| Crystal | Symmetry | System | Method | Remark | Result |
|---|---|---|---|---|---|
| hafnium zirconium vanadium selenide Hf₂ZrV₂Se₁₀ | R3m | - | PBE | - | spin polarization near the Fermi level 41.88 %; maximum local spin moment 2.023 μ_B |
| NdLaCo₁₀ intermetallic | Pmmm | -1% equibiaxial strain in (100) | PBE | doubtful | spin polarization near the Fermi level -43.16 % |
| NiIn | P3m1 | on the lattice of AgIn | PBEsol | - | spin polarization near the Fermi level -39.00 %; maximum local spin moment 0.221 μ_B |
| Fe₂W intermetallic | P6₃/mmc | - | PBEsol | doubtful: the average over energy may be far from the value at the Fermi level itself, and can even change the other way | spin polarization near the Fermi level 6.25 % |
| Fe3Ni2 | C2/m | -2.4% biaxial strain in the (100) plane | PBEsol | doubtful | spin polarization near the Fermi level -32.09 %; E(ε) − E(0) 8.306 meV per atom |
| VSe2 | - | sheet, +1.6% biaxial strain in its plane | PBE | not the ground state | spin polarization near the Fermi level -4.29 %; maximum local spin moment 0.780 μ_B; E(ε) − E(0) 2.855 meV per atom; mean normal membrane stress (tension positive) 1.035 N/m |
| lanthanum praseodymium zinc silicide LaPrZn₆Si₄ | P6/mmm | +1.2% equibiaxial strain in (0001) | PBEsol | - | spin polarization near the Fermi level 48.51 %; maximum local spin moment 2.104 μ_B; avg. in-plane stress (+ = tension) 1.346 GPa |
| Fe₂Nb intermetallic | P6₃/mmc | using the Fe₂Mo cell parameters | PBEsol | doubtful: the average over energy may be far from the value at the Fermi level itself, and can even change the other way | spin polarization near the Fermi level 0.78 % |
| barium vanadium ruthenium oxide Ba₂VRuO₆ | P4/mmm | +3.6% shear deformation between [100] and [001] | r²SCAN | doubtful | spin polarization near the Fermi level 2.98 % |
| Mn2CoPd | P4/mmm | - | LDA | doubtful | spin polarization near the Fermi level 37.26 % |
| WReS2Se2 | P-6m2 | at 6 GPa | PBE+D3(BJ) | - | spin polarization near the Fermi level 8.15 %; maximum local spin moment 0.331 μ_B |
| manganese antimonide Mn₂Sb | P4/nmm | (110)-layered antiferromagnetic order | PBEsol | doubtful | spin polarization near the Fermi level 21.40 % |
| rutile VO₂ | - | - | r²SCAN | - | spin polarization near the Fermi level 100 %; maximum local spin moment 1.109 μ_B |
| CsCl-type GdRh | - | at 4 GPa | r²SCAN | - | spin polarization near the Fermi level -0.03 %; maximum local spin moment 6.852 μ_B |
| Mo2RhCoAl4 | R-3m | at 12 GPa | PBEsol | doubtful | spin polarization near the Fermi level -51.79 % |
| CoAu₂In₃ intermetallic | P3m1 | - | PBEsol | - | spin polarization near the Fermi level -39.91 %; maximum local spin moment 1.459 μ_B |